Formula; System; Functional; Remark; Result
amorphous In-Ga mixed oxide with a molar In-to-Ga ratio of 2:1; "O atom (neighbours Ga at 1.93 Å (which has 5 O), In at 2.13 Å (5 O), In at 2.14 Å (5 O); 2.8 Å from the defect) at an O vacancy (charge 0; the missing O was bonded to 2 In and 1 Ga; nearest metals Ga at 1.7 Å, In at 1.9 Å, In at 2.4 Å, In at 3.0 Å and Ga at 3.1 Å)"; r2SCAN ΔSCF; "not checked against measurements; a learned potential made the glass"; O 1s core-level shift (CLS) from the mean O binding energy in the pristine film -0.27 eV
gallium(III) nitride; Ca-for-Ga substitution neighboring a Fe-for-Ga substitution (CaGa–FeGa), charge 0, spin 2, about Cs symmetry, nucleus: Ga with 4 N at 1.92 to 1.96 Å, 3.25 Å from the atom with the most spin, mean of 2 alike; PBEsol on HSE06 geometries; the isotropic part lacks core polarization; "A_iso(⁶⁹Ga) 16.6 MHz; b(⁶⁹Ga) (axial hf term, A∥ = a + 2b) 2.87 MHz"
the gas-phase ligand exchange NbBr5 + SiCl4 → NbBr4Cl + SiBrCl3; -; r2SCAN-D4//ωB97X-D3(BJ); not checked against measurements; 298 K reaction enthalpy 6.5 kJ/mol
polar orthorhombic (Pca21) ZrO2 with Sr on 3.12% of the cation sites and Nb on 6.25% of the cation sites; no applied stress, Zr29Nb2SrO64 quasirandom supercell (one configuration), homogeneous reversal via polar-spacer layer interchange; DFT-LDA; not checked against measurements; "ferroelectric switching energy barrier 32.6 meV per formula unit; ΔE between final and initial polarization states, E_final − E_initial, with dopants kept on their original sites -0.2 meV per formula unit; half of the polarisation reversal 2P_s along the c-axis 56.6 μC cm⁻²"